[DFT-LDA] TaHfS3Se [P3m1, #156], Nb replacing Hf (NbHf), 1 of 4 replaced (remark: doubtful: it includes the strain energy of another functional's geometry): substitution energy E_sub = 1.57 eV
[r2SCAN meta-GGA] VWN2 [Pmm2], Nb substituting for V, 1 in 8: substitution energy E_sub = 0.34 eV
[r2SCAN+rVV10] diamond-cubic Ge [Fd-3m], B substituting for Ge, 1 in 54 (remark: doubtful: it includes the strain energy of another functional's geometry): substitution energy E_sub = 0.73 eV
[PBE+D3(BJ)] VTaS4 [P-6m2, #187], Cr replacing Ta (Cr_Ta), 1 of 4 replaced: substitution energy E_sub = 1.07 eV
[DFT-LDA] Mo2S3Se [P-3m1, #164], Te replacing Se (TeSe), 1 of 6 replaced (remark: doubtful: it includes the strain energy of another functional's geometry): substitution energy E_sub = 0.96 eV
[GGA-PBE] Ba2LiNaH6 [Fm-3m, #225], Cd replacing Na (CdNa), 1 of 4 replaced: substitution energy E_sub = 1.49 eV
[revTPSS] Ga3As2Sb [P3m1, #156], Sn replacing Sb (SnSb), 1 of 4 replaced (remark: doubtful: it includes the strain energy of another functional's geometry): substitution energy E_sub = 0.53 eV
[r2SCAN meta-GGA] PtBiTe [P213], Se substituting for Te, 1 in 8: substitution energy E_sub = 0.04 eV